{"compound": "ZrO2:(Ge,Ti) in the polar Pca2₁ phase, on 6.25% and 6.25% of cation sites respectively", "system": "fully relaxed (zero stress), one Zr28Ge2Ti2O64 SQS realization, single ferroelectric domain, Voigt axes 1 ∥ long lattice vector and 3 ∥ P counted from fluorite", "method": "HSE06", "remark": "not checked against measurements; the polar phase is strongly distorted", "film piezoelectric modulus d33,f under substrate clamping, along c [pm/V]": -6.29}
{"compound": "ZrO2:Nd (Pca2₁, 6.25% cation-site substitution, 1.56% of O sites vacant for charge balance)", "system": "(001) film with εxx = εyy = -2% in the film plane, one quasirandom Zr30Nd2O63 supercell, monodomain, index 1 for the long axis, index 3 for the polarization direction relative to fluorite", "method": "PBEsol", "remark": "not checked against measurements", "effective piezoelectric coefficient d33,f of a clamped film along the film normal [pm/V]": -3.17}
{"compound": "polar orthorhombic (Pca21) Hf0.5Zr0.5O2 with Al on 6.25% of the cation sites, Ti on 3.12% of the cation sites and compensating vacancies on 1.56% of the O sites", "system": "stress-free, one quasi-random Zr15Hf14Al2TiO63 cell, single domain, axis 1 the long one and 3 along the polarization as counted from fluorite", "method": "HSE06", "remark": "not checked against measurements", "film piezoelectric modulus d33,f under substrate clamping, along c [pm/V]": -3.87}
{"compound": "polar orthorhombic (Pca21) ZrO2 with Sc on 12.5% of the cation sites and compensating vacancies on 3.12% of the O sites", "system": "(001) film at 0% biaxial strain, one quasi-random Zr28Sc4O62 cell, single domain, axis 1 the long one and 3 along the polarization as counted from fluorite", "method": "r2SCAN+rVV10", "remark": "not checked against measurements; functionals disagree widely", "effective piezoelectric coefficient d33,f of a clamped film along the film normal [pm/V]": -0.61}
{"compound": "polar orthorhombic (Pca21) HfO2 with Al on 6.25% of the cation sites and W on 3.12% of the cation sites", "system": "stress-free, one quasi-random Hf29Al2WO64 cell, single domain, axis 1 the long one and 3 along the polarization as counted from fluorite", "method": "LDA", "remark": "not checked against measurements", "film piezoelectric modulus d33,f under substrate clamping, along c [pm/V]": -4.16}